First-principles data

With rev-vdW-DF2, we obtain for Ga2Ge2S3Se2 [P3m1, #156] a calculated density of 4.851 g/cm3, an average nearest-neighbor distance of 2.577 angstrom, an a-axis length of 3.735 angstrom and a lattice constant c of 15.27 angstrom.

With PBE0@PBE, we obtain for GeN8SiSn2Zn4 [P1, #1] ((001) plane strained biaxially by -2%) a calculated energy band gap of 3.2 eV.

Calculations on tetragonal MoO2 (initially in the rutile phase) with PBEsol (remark: doubtful) yield a D(E) averaged from about 0.2 eV below to about 0.2 eV above EF of 0.394 states/eV per atom and a spin polarization ratio near the Fermi energy of 45.04 %.

Calculations on Cd3Zn3Se2Te4 [P3m1] (+2% uniaxial strain along [1-100]) with HSE06@PBE yield a calculated Eg (direct) of 0.798 eV.